DFT results

At the HSE06 on r2SCAN geometries level, an O atom (bonded to 1 In, 1 Ga and 2 Zn; 2.97 Å from the defect) at interstitial H (charge -1; as H on metal; nearest metals Ga at 1.7 Å, Zn at 1.7 Å, Ga at 3.0 Å, In at 3.3 Å and Ga at 3.4 Å) in non-crystalline InGaZnO4 (remark: such values missed their lab check; a learned potential made the glass; the structure isn't a minimum in HSE06; usually not the lowest form at this charge) shows a ¹⁷O QCC (C_Q) of -2.89 MHz.